Task: estimate the PBEsol result for Al diffusion along the Σ17 (410)[001] symmetric tilt grain boundary in fcc Cu (remark: the same calculation in r2SCAN missed its lab check).
Answer: substitutional Al energy relative to the most stable Al site there 0.00 eV, energy of the Al–vacancy complex on Cu sites above the most stable Al configuration there 0.42 eV and relative energy of the Al interstitial or interstitialcy, referenced to the most stable Al state there 0.30 eV